DFT results

Crystal & Symmetry & System & Theory & Remark & Result \\
\hline
hexagonal La$_{2}$O$_{3}$ & P$\bar{3}$m1, No. 164 & complex formed by an O vacancy defect and a Hf dopant on a La site, 0 charge state, spin-1/2, at the O site with 4 La neighbors at an average distance of 2.39 Å, near-Cs symmetry & r²SCAN on HSE06 geometries & this charge is never the stable one & spin population summed over all Hf atoms 0.04 electrons; spin population summed over all La atoms 0.60 electrons; spin population summed over all O atoms 0.36 electrons \\
m-HfO$_{2}$ & - & complex formed by a Zr dopant on a Hf site and a Lu dopant on a Hf site, charge state +1, total spin 1, approximate point group C1 & DD-PBE0 on HSE06 geometries & - & spin population summed over all Hf atoms -0.05 electrons; spin population summed over all Lu atoms 0.01 electrons; spin population summed over all O atoms 2.06 electrons; spin population summed over all Zr atoms -0.02 electrons \\
quartz (SiO$_{2}$) & P3$_{2}$21, No. 154 & complex formed by a Zr dopant on a Si site and a Hf dopant on a Si site, spin-1/2 center with charge -1 and roughly C1 symmetry & PBEsol on HSE06 geometries & a lower, rearranged state exists & spin population summed over all Hf atoms 0.21 electrons; spin population summed over all O atoms 0.35 electrons; spin population summed over all Si atoms 0.02 electrons; spin population summed over all Zr atoms 0.41 electrons \\
cubic In$_{2}$O$_{3}$ & - & complex formed by a Mg dopant on an In site and a Hf dopant on an In site, q = +1, S = 1/2, 6-fold and 6-fold coordinated In sites with mean O–In distances of 2.18 and 2.19 Å, approximate C1 symmetry & PBEsol on HSE06 geometries & - & spin population summed over all Hf atoms 0.00 electrons; spin population summed over all In atoms -0.01 electrons; spin population summed over all Mg atoms 0.00 electrons; spin population summed over all O atoms 1.02 electrons \\